{"formula": "EuAgAs", "sg": "P63/mmc", "case": "neutral arsenic monovacancy (V_As), 24 atoms per supercell, pure elements as reference", "xc": "MACE-MPA-0 (machine-learned potential)", "E_form [eV]": 2.45}
{"formula": "ordered In0.5Ga0.5Te", "case": "neutral gallium monovacancy (V_Ga) (site 2 of 2) in a sheet, 36 atoms per supercell, pure elements as reference", "xc": "GGA-PBE", "E_form [eV]": 1.98}
{"formula": "In4Al2As5Sb", "sg": "Cm", "case": "neutral arsenic monovacancy (V_As) (site 4 of 5), 36 atoms per supercell, pure elements as reference", "xc": "r²SCAN", "remark": "doubtful", "E_form [eV]": 2.96}
{"formula": "ordered In0.6Ga0.4As", "sg": "Cm", "case": "neutral antisite gallium on the indium sublattice (Ga_In) (site 3 of 3), 30 atoms per supercell, pure elements as reference", "xc": "SevenNet-0 (machine-learned potential)", "E_form [eV]": -0.21}
{"formula": "rock-salt cesium chloride", "case": "neutral interstitial chlorine (Cl_i), supercell of 32 atoms, under cesium-rich conditions", "xc": "PBE+D3(BJ)", "remark": "doubtful: it includes the strain energy of another functional's geometry", "E_form [eV]": 5.54}
{"formula": "Zn6SSe5", "sg": "P1", "case": "neutral zinc monovacancy (V_Zn) (site 4 of 6), 24 atoms per supercell, pure elements as reference", "xc": "PET-OMat-S (machine-learned potential)", "E_form [eV]": 3.23}
{"formula": "Pb5CdTe6", "sg": "P-1", "case": "neutral Te-on-Pb antisite (site 2 of 3), 24-atom cell, from the pure elements", "xc": "LDA", "E_form [eV]": 1.25}
{"formula": "Ti4CN3", "sg": "R-3m", "case": "neutral nitrogen monovacancy (V_N) (site 1 of 2), 32 atoms per supercell, pure elements as reference", "xc": "optB88-vdW", "remark": "doubtful: it includes the strain energy of another functional's geometry", "E_form [eV]": 3.16}
{"formula": "pyrite-type NiAs2", "sg": "Pa-3", "case": "neutral Ni vacancy, 24-atom cell, As-rich", "xc": "GGA-PBE", "E_form [eV]": 2.02}
{"formula": "CdMg3S3Te", "sg": "P3m1", "case": "neutral Te vacancy, 32-atom cell, from the pure elements", "xc": "PET-MAD-S 1.6 (machine-learned potential)", "E_form [eV]": 3.29}
{"formula": "cubic perovskite SrTaO3", "sg": "Pm-3m", "case": "neutral Sr-on-Ta antisite, 40-atom cell, from the pure elements", "xc": "rev-vdW-DF2", "remark": "doubtful: it includes the strain energy of another functional's geometry", "E_form [eV]": 2.05}
{"formula": "NbWCN", "sg": "Pmm2", "case": "neutral carbon monovacancy (V_C), 32 atoms per supercell, pure elements as reference", "xc": "r2SCAN+SOC", "remark": "doubtful: it includes the strain energy of another functional's geometry", "E_form [eV]": 3.05}
{"formula": "SrTiO3 (strontium titanium oxide)", "sg": "Amm2", "case": "neutral oxygen monovacancy (V_O) (5-fold site), 30 atoms per supercell, pure elements as reference", "xc": "GGA-PBE", "E_form [eV]": 5.28}
{"formula": "SrHBr (strontium hydride bromide)", "sg": "P4/nmm", "case": "neutral bromine monovacancy (V_Br), 24 atoms per supercell, pure elements as reference", "xc": "GGA-PBE", "remark": "doubtful: it includes the strain energy of another functional's geometry", "E_form [eV]": 3.86}
{"formula": "ordered HfVGe0.5Si0.5", "sg": "P4mm", "case": "neutral hafnium monovacancy (v_Hf) (13-fold site), 24 atoms per supercell, pure elements as reference", "xc": "GGA-PBEsol", "E_form [eV]": 4.76}
{"formula": "Hf3ZrS5Se3", "sg": "Cm", "case": "neutral Se-on-S antisite (site 2 of 5), 24-atom cell, from the pure elements", "xc": "SevenNet-l3i5+D3(BJ) (machine-learned potential)", "E_form [eV]": 0.55}
{"formula": "WMo2ReS8", "sg": "Pmm2", "case": "neutral Mo vacancy (site 1 of 2), 24-atom cell, from the pure elements", "xc": "PBE+D3(BJ)", "remark": "doubtful: the reference from which the result counts may be unsound", "E_form [eV]": 6.34}
{"formula": "Sc2Ta2GaAs", "sg": "F222", "case": "neutral arsenic monovacancy (V_As), 36 atoms per supercell, pure elements as reference", "xc": "SevenNet-l3i5 (machine-learned potential)", "E_form [eV]": 3.44}
{"formula": "Cd3S2Se", "sg": "Imm2", "case": "neutral cadmium monovacancy (V_Cd) (next to 2 S and 2 Se), 30 atoms per supercell, pure elements as reference", "xc": "r²SCAN", "E_form [eV]": 3.80}
{"formula": "BiInAsSb", "sg": "R3m", "case": "neutral As-on-In antisite, 28-atom cell, from the pure elements", "xc": "r²SCAN", "remark": "doubtful", "E_form [eV]": -0.36}
{"formula": "Si2CGe", "sg": "R3m", "case": "neutral antisite carbon on the germanium sublattice (C_Ge), 28 atoms per supercell, pure elements as reference", "xc": "GGA-PBEsol", "E_form [eV]": -0.52}
{"formula": "Nb4VS8", "sg": "P63/mmc", "case": "neutral niobium monovacancy (v_Nb) (site 2 of 2), 26 atoms per supercell, pure elements as reference", "xc": "GGA-PBEsol", "E_form [eV]": 5.42}
{"formula": "D019 ZrNi3", "sg": "P63/mmc", "case": "neutral Ni vacancy, 24-atom cell, Ni-rich", "xc": "MACE-MPA-0 (machine-learned potential)", "E_form [eV]": 1.45}
{"formula": "In3P2Sb", "sg": "I-4m2", "case": "neutral phosphorus monovacancy (V_P), 30 atoms per supercell, pure elements as reference", "xc": "PET-OMAD-S+D3(BJ) (machine-learned potential)", "E_form [eV]": 2.12}